According to GGA-PBEsol, the band of the symmetric C-H stretch of CH3 bonded to O (2 modes per cell) at the reacting site after the step O-Hf(OMe)3* + H2O → O-Hf(OH)(OMe)2* + MeOH (earlier: Hf(OMe)4 monomer binds at O-H and loses OMe as MeOH) on α-cristobalite SiO2(101) with 4.9 single silanols per nm² (1.6 nm² cell) (remark: not checked against measurements; the product may have lower forms) has an infrared intensity (per cell, field normal to the surface) of 65 km/mol.

At the r2SCAN+rVV10 level, the band of the Si-O stretch of O bonded to Hf and Si (mixed with the bend of OH bonded to Si; one mode per cell) at the reacting site after the step O-H* + HfCl4 → O-HfCl3* + HCl on OH-modified Si(111) with one Si–OH bond at every surface Si atom (cell area 1.2 nm²) (remark: not checked against measurements; an idealized termination; the product may have lower forms) shows an infrared intensity (per cell, field normal to the surface) of 190 km/mol.

At the GGA-PBEsol level, the band of the bend of OH bonded to two Hf (the 3rd highest in wavenumber of 4 such; one mode per cell) at the reacting site after the step O-H* + SiCl4 → O-SiCl3* + HCl on OH-covered monoclinic HfO2(-111) (2.3 terminal OH nm⁻², 2.3 bridging OH nm⁻²) (cell area 1.3 nm²) (remark: not checked against measurements; the product may have lower forms; less sure, as it couples to atoms that were held; rough, from few k-points) shows an infrared intensity (per cell, summed over both in-plane directions) of 200 km/mol.

At the rev-vdW-DF2 level, the band of the antisymmetric N-H stretch of weakly hydrogen-bonded NH2 bonded to Hf and Si (the lower in wavenumber of 2 such; one mode per cell) at the reacting site after the step N-HfCl2(NH2)* + NH3 → N-HfCl(NH2)2* + HCl (earlier: HfCl4 binds at N-H and loses Cl as HCl, then NH3 replaces the grafted group's Cl with NH2, releasing HCl) on β-Si3N4(0001) (NH2: 6.0 nm⁻², NH: 6.0 nm⁻²) (cell area 1.5 nm²) (remark: not checked against measurements; the product may have lower forms) shows an infrared intensity (per cell, field normal to the surface) of 10 km/mol.

At the r2SCAN+rVV10 level, the band of the bend of OH bonded to Ga (the lower in wavenumber of 2 such; one mode per cell) at the reacting site before the step O-H* + WF6 → O-WF5* + HF on OH-terminated amorphous InGaZnO4 (6.9 OH nm⁻²) (cell area 1.2 nm²) (remark: not checked against measurements; one small patch, and a learned potential made the glass) shows an infrared intensity (per cell, field normal to the surface) of 25 km/mol.

At the GGA-PBEsol level, the band of the symmetric Si-C stretch of CH3 bonded to Si (mixed with the symmetric Si-O stretch of O bonded to two Si; the lower in wavenumber of 2 such; one mode per cell) at the reacting site after the step O-H* + SiMe3(NMe2) → O-SiMe3* + HNMe2 on Si0.5Ge0.5(100), dimers OH-terminated on Si and H-terminated on Ge, alternating sides along the row (cell area 1.2 nm²) (remark: not checked against measurements; one random arrangement of the alloy; the product may have lower forms) shows an infrared intensity (per cell, field normal to the surface) of 0.3 km/mol.

According to GGA-PBEsol, the band of the C-C stretch of CH bonded to two C and Pt (mixed with the bend of CH bonded to two C and Pt; the higher in wavenumber of 2 such; one mode per cell) at the reacting site after the step Pt(MeCp)Me3 → C9H15Pt* + H* (Pt(MeCp)Me3 dissociates at a C-H bond of the ring's methyl) on Ir(111) with 0.25 ML of O in fcc hollows, (2×2) (cell area 1.0 nm²) (remark: not checked against measurements; the product may have lower forms) has an infrared intensity (per cell, field normal to the surface) of 3.1 km/mol.

According to GGA-PBEsol, the band of the antisymmetric W-Cl stretch of Cl bonded to Mo and W (one mode per cell) at the reacting site after the step WCl5 → WCl4* + Cl* on bare Mo(110) (1.1 nm² cell) (remark: not checked against measurements; the product may have lower forms) has an infrared intensity (per cell, field normal to the surface) of 0.1 km/mol.

According to r2SCAN+rVV10, the band of the bend of CH bonded to two C and Ru (the 2nd highest in wavenumber of 5 such; 2 modes per cell) at the reacting site after the step RuCp2 → C10H9Ru* + H* (RuCp2 dissociates at a C-H bond of a ring) on Ru(0001), with a quarter layer of O in hcp hollows (2×2) (1.0 nm² cell) (remark: not checked against measurements; the product may have lower forms) has an infrared intensity (per cell, field normal to the surface) of 0.2 km/mol.

According to rev-vdW-DF2, the band of the symmetric Mo-O stretch of O bonded to Ga and Mo (one mode per cell) at the reacting site after the step MoO2Cl2 → MoO2Cl* + Cl* on GaAs(110), clean surface (cell area 1.4 nm²) (remark: not checked against measurements; the product may have lower forms) has an infrared intensity (per cell, field normal to the surface) of 0.1 km/mol.